Calculated properties

Within transition-state theory on r²SCAN+rVV10, the reaction tBuCOOH → C5H9O* + O* + H* (in which further bonds part too; tBuCOOH = pivalic acid) on bare Mo(110) (1.12 nm² cell, gas at 10 Pa) (remark: this method missed its lab check on sticking probabilities; other bonds change too) is found to have a log10 of the reverse rate constant in s⁻¹ (250 °C) of -16.4.
Ru on Al's site in RhAl [Pm-3m] was studied in RPBE (remark: not checked against measurements; it's magnetic in only some functionals), where its formation energy relative to that of Ru's most stable site (extreme Rh-rich limit, where a native defect costs no energy) equals 1.57 eV, its formation energy relative to that of Ru's most stable site (extreme Al-rich limit, where a native defect costs no energy) equals 4.60 eV and its formation energy relative to that of Ru's most stable site (chemical potentials midway between their two extremes) equals 3.08 eV.
C on Ga's site in zinc-blende GaAs [F-43m] (charge -1) was studied in r²SCAN, where its distance from C to As (the 4 nearest As) equals 2.20 Å and its stretching force constant between C and As (the 4 nearest As) equals 2.6 eV/Å².
Within HSE06 ΔSCF on r²SCAN+rVV10 geometries, a C atom (bonded to 2 H and 2 C) of intact adsorbed (3-dimethylaminopropyl)dimethylindium on pristine am-InGaZnO4 surface (coverage 0.86 per nm²) (remark: not checked against measurements; one small patch, and a learned potential made the glass; partly dissociated, with a bond stretched by over 18%; at best metastable, as a reacted form is lower) is found to have a core-level C 1s binding-energy shift (relative to C bonded to 2 H and 2 C in gaseous InMe2(dmp)) of 0.48 eV.
Ni(iPr-dad)2 adsorbed on Ni(111) (iPr-dad: 1,4-diisopropyl-1,4-diazabutadiene) was studied in RPBE//rev-vdW-DF2 (remark: the same calculation in rev-vdW-DF2 missed its lab check), where its adsorption energy (negative if bound) equals 1.48 eV and its formation energy (against Ni(s), CH4(g), NH3(g) and H2(g)) equals 20.97 eV.
Within PBEsol (partly with r²SCAN force constants) + T-matrix, substitutional vanadium on the Si site in 4H-SiC (4H polytype, quasi-cubic (k) Si site, charge -1, 2 unpaired electrons) (remark: not checked against measurements; the defect's scattering is probably a little low; a weak resonance can come from the cell's size; leaves out scattering by the defect's spin or reorientation; from a small supercell, whose images affect the defect strongly; sensitive to a small gap between the defect's levels) is found to have a resonant phonon-scattering frequency of 4.5 THz.
A C atom (in C4H8O; bonded to 2 H and 2 C; C-C 1.51 to 1.52 Å) of reacted butanal (inserted into a surface Si-O bond) on a-SiO2 with OH coverage of 4.1 nm⁻² (coverage 0.69 per nm²) was studied in PBEsol ΔSCF on r²SCAN+rVV10 geometries (remark: its lab check passed, but had no case like this; one small patch, and a learned potential made the glass; the surface is metastable, as it has a lower form; other products may be lower), where its core-level C 1s binding energy (from the vacuum level of the adsorbate-free surface, calibrated to one measured line) equals 290.48 eV.
The Cl_i defect in ZrAl [No. 63] was studied in r²SCAN, where its relaxation volume (192-site supercell) equals 15.5 Å³ and its distance from the defect atom to the nearest Zr atom equals 2.42 Å.
Within r²SCAN, interstitial O2 in a-In2O3 (charge -2, as a peroxide ion, with O bonded to In at 2.17 Å, In at 2.29 Å, and O bonded to In at 2.19 Å, In at 2.32 Å) (remark: a learned potential made the glass; in a larger cell the conduction band may take its electrons) is found to have a O-O bond length of 1.484 Å, a highest harmonic wavenumber of the defect's atoms, with the host held of 864 cm-1 and a mean Bader charge of that O of -0.72 e.
Randomly located aluminum vacancy defects (V_Al) in ScAl [No. 221] (6.1 per 100 lattice sites, or 12% of the Al sites, atoms at rest, averaged over directions) was studied in r²SCAN + Kubo-Greenwood on PBEsol geometries (remark: not checked against measurements), where its residual resistivity equals 114 μΩ cm and its residual resistivity per defect concentration equals 19 μΩ cm per % of sites.
Within ωB97M-V//PBE0-D3(BJ), the gas-phase reaction ZrI2 → ZrI + I (remark: not checked against measurements; a ground state's spin is unsure; spin-orbit coupling is treated only roughly) is found to have a bond dissociation enthalpy at 298 K of 363.6 kJ/mol, a Gibbs energy of reaction at 298 K and 1 bar of 332 kJ/mol, a Gibbs energy of reaction at 500 K and 1 bar of 308 kJ/mol and a Gibbs energy of reaction at 700 K and 1 bar of 284 kJ/mol.
Within PBE0-D3(BJ), gaseous InMe3(NH2Me) is found to have a dipole moment of 4.14 D, a HOMO energy of -6.44 eV, a computed HOMO-LUMO gap of 5.82 eV, a zero-point energy of 452.6 kJ/mol, a standard entropy at 298 K of 468 J/(mol K) and a harmonic wavenumber of the strongest infrared band of 970 cm-1.
a single gas-phase pair of neutral Li and Pb atoms (lowest electronic state found, relative to the separate atoms) was studied in scalar-relativistic CCSD(T) (remark: not checked against measurements), where its interaction energy (0.125 Å apart) equals 10060.3 eV, its interaction energy (0.15 Å apart) equals 7135.5 eV, its interaction energy (0.2 Å apart) equals 3971.5 eV, its interaction energy (0.25 Å apart) equals 2464.4 eV, its interaction energy (0.3 Å apart) equals 1637.3 eV and its interaction energy (0.35 Å apart) equals 1127.8 eV.
Within harmonic transition-state theory on optB88-vdW//rev-vdW-DF2, the surface reaction NH3(ads) → NH2(ads) + H(ads) on Ir(111) precovered with 1.9 ethylcyclopentadienyl groups per nm² (1.61 nm² cell) (remark: the same calculation in rev-vdW-DF2 missed its lab check on clean surfaces' barriers; any barrier to entering the layer is left out) is found to have a log10 of the reaction probability per collision from the gas (300 °C, if the layer doesn't block it) of -4.9.
Within ωB97M-V//ωB97X-D3(BJ), electron-impact ion-pair formation from gas-phase RuO3F2 giving RuO3F⁺ and F⁻ (remark: not checked against measurements; unsure, as CCSD(T) disagrees; the double hybrid and the other functionals disagree; spin-contaminated) is found to have a thermochemical threshold energy at 0 K of 8.93 eV.
The Mo_Ti defect in tausonite (SrTiO3) was studied in DD-RSH-CAM (remark: a further charge may be stable), where its highest stable charge equals 2 e.